Calculated properties

formula	space group	case	method	remark	energy of formation [eV per atom]
Ni3Pt5Si4	I-42m	I-42m order with 42% unlike pairs	HSE06	doubtful: it includes the strain energy of another functional's geometry	-0.68